{"compound": "1T-platinum diselenide", "space_group": "P-3m1", "system": "Ti_Pt, 1 of 9 replaced", "method": "PET-OMAD-S (machine-learned potential)", "remark": "doubtful: it includes the strain energy of another functional's geometry", "substitutional energy [eV]": -1.34}
{"compound": "germanium", "space_group": "P-3m1", "system": "Pd_Ge, 1 of 36 replaced", "method": "vdW-DF-cx", "remark": "doubtful: it includes the strain energy of another functional's geometry", "substitutional energy [eV]": 0.61}
{"compound": "L12 MnNi3", "space_group": "Pm-3m", "system": "Li_Mn, 1 of 8 replaced", "method": "PET-OMat-S (machine-learned potential)", "substitutional energy [eV]": 0.50}
{"compound": "CuZnF5", "space_group": "C2/c", "system": "Cl_F (site 1 of 3), 1 of 20 replaced", "method": "DFT-r2SCAN", "remark": "not the ground state", "substitutional energy [eV]": 2.16}
{"compound": "delta′-dititanium nitride", "system": "Bi_Ti, 1 of 20 replaced", "method": "r2SCAN+SOC", "remark": "doubtful: it includes the strain energy of another functional's geometry", "substitutional energy [eV]": 5.47}
{"compound": "CsClF2", "space_group": "C2/m", "system": "Br_Cl, 1 of 8 replaced", "method": "WC", "remark": "doubtful: it includes the strain energy of another functional's geometry", "substitutional energy [eV]": -0.37}
{"compound": "copper germanide", "space_group": "P63/mmc", "system": "Li_Cu, 1 of 18 replaced", "method": "DFT-r2SCAN", "substitutional energy [eV]": -0.59}
{"compound": "LaZnC", "space_group": "C2/m", "system": "Ga_Zn, 1 of 8 replaced", "method": "DFT-HSE06", "remark": "doubtful: it includes the strain energy of another functional's geometry", "substitutional energy [eV]": -0.79}
{"compound": "rock salt scandium monoselenide", "space_group": "Fm-3m", "system": "Lu_Sc, 1 of 16 replaced", "method": "PET-OMAD-S (machine-learned potential)", "substitutional energy [eV]": 0.60}
{"compound": "Sn3Ge4Se2Te5", "space_group": "Cm", "system": "Bi_Sn (site 2 of 3), 1 of 9 replaced", "method": "DFT-PBEsol", "substitutional energy [eV]": 0.63}
{"compound": "LuGe2TaO8", "space_group": "I-4", "system": "N substituting for O (site 2 of 2), 1 in 16", "method": "r2SCAN+rVV10", "substitutional energy [eV]": 4.65}
{"compound": "Zr5AgSn3", "space_group": "P63/mcm", "system": "Al_Ag, 1 of 4 replaced", "method": "PET-OMAD-S (machine-learned potential)", "substitutional energy [eV]": -0.92}
{"compound": "Ag2Cu", "space_group": "C2/m", "system": "In_Ag (site 3 of 3), 1 of 24 replaced", "method": "DFT-PBEsol", "substitutional energy [eV]": -0.34}
{"compound": "Ti3AlC", "space_group": "Cmcm", "system": "N_C, 1 of 6 replaced", "method": "DFT-HSE06", "remark": "doubtful: it includes the strain energy of another functional's geometry", "substitutional energy [eV]": -1.90}
{"compound": "Hf6MnSn2", "space_group": "P-62m", "system": "Bi_Sn, 1 of 6 replaced", "method": "BLYP", "remark": "doubtful: it includes the strain energy of another functional's geometry", "substitutional energy [eV]": 0.49}
{"compound": "TiSnSe4", "space_group": "P-3m1", "system": "Ga substituting for Sn, 1 in 8", "method": "DFT-r2SCAN", "remark": "doubtful: it includes the strain energy of another functional's geometry", "substitutional energy [eV]": 0.41}
{"compound": "potassium dititanate", "space_group": "C2/m", "system": "N_O (next to 1 Ti), 1 of 20 replaced", "method": "DFT-PBEsol", "substitutional energy [eV]": 5.58}
{"compound": "Bi2O2Te", "space_group": "I4/mmm", "system": "Sr substituting for Bi, 1 in 10", "method": "DFT-PBEsol", "substitutional energy [eV]": -3.52}
{"compound": "tetragonal zinc phosphide", "system": "Bi_Zn (site 3 of 3), 1 of 24 replaced", "method": "DFT (LDA)", "remark": "doubtful: it includes the strain energy of another functional's geometry", "substitutional energy [eV]": 1.98}
{"compound": "skutterudite iridium triarsenide", "system": "Ni_Ir, 1 of 8 replaced", "method": "DFT-PBEsol", "substitutional energy [eV]": 1.27}
{"compound": "Ru2CoAl3", "space_group": "Fmmm", "system": "Ga_Al (next to 2 Co and 6 Ru), 1 of 12 replaced", "method": "DFT (LDA)", "remark": "doubtful: it includes the strain energy of another functional's geometry", "substitutional energy [eV]": 0.65}
{"compound": "Ta3CrC4", "space_group": "P4/mmm", "system": "vanadium-on-Cr substitution, 1 of 4 replaced", "method": "SevenNet-l3i5 (machine-learned potential)", "substitutional energy [eV]": -1.47}
{"compound": "MgTl2SnTe4", "space_group": "I-42m", "system": "Ga_Sn, 1 of 4 replaced", "method": "DFT-r2SCAN", "substitutional energy [eV]": 0.29}
{"compound": "CrRuIr6", "space_group": "P4/mmm", "system": "Ag_Ir (site 1 of 2), 1 of 24 replaced", "method": "DFT-r2SCAN", "substitutional energy [eV]": 1.76}